DFT results

Within DSH, AgCdIrH6 (space group F-43m) (lattice fixed to that of NaCdIrH6) is found to have a theoretical direct gap E_g,dir of 4.918 eV.
Within HLE17, PbSn2S3 (space group Immm) is found to have a theoretical direct gap E_g,dir of 0.572 eV.
Within DFT (LDA), CaZnO2 (space group P-4m2) is found to have a theoretical direct gap E_g,dir of 2.033 eV.
Within PBEsol+D3(BJ), Sn3S2Se4 (space group Cm) (+1.5% equibiaxial strain in (001)) is found to have a theoretical direct gap E_g,dir of 0.734 eV.
Li3MoO3F3 (space group R3) was studied in PBE0-1/3, where its theoretical direct gap E_g,dir equals 7.284 eV.
Mg2HfTiO6 (space group R3) (uniaxially strained by +1.5% along [0001], zero transverse strain) was studied in DFT (r2SCAN), where its theoretical direct gap E_g,dir equals 4.165 eV.
Within DFT-PBEsol, Al5P2As2Sb (space group Imm2) (at a pressure of 6 GPa) is found to have a theoretical direct gap E_g,dir of 0.782 eV.
Within evGW0@r2SCAN, MgCO3 (space group P321) is found to have a theoretical direct gap E_g,dir of 9.072 eV.
wolframite-type GaTaO4 (space group P2/c) (-2.4% biaxial strain in the (001) plane) was studied in B3LYP, where its theoretical direct gap E_g,dir equals 5.575 eV, its energy difference ΔE with respect to the unstrained lattice equals 15.03 meV/atom and its mean in-plane stress σ_∥ (positive = tensile) equals -9.603 GPa.
Within sX-LDA, In3BN4 (space group P-43m) is found to have a theoretical direct gap E_g,dir of 0.984 eV.
Within DFT (r2SCAN), MgHfO3 (space group R-3) is found to have a theoretical direct gap E_g,dir of 5.640 eV.
Within hybrid DFT (HSE06), MgCdZn2O4 (space group Pmm2) is found to have a theoretical direct gap E_g,dir of 2.242 eV.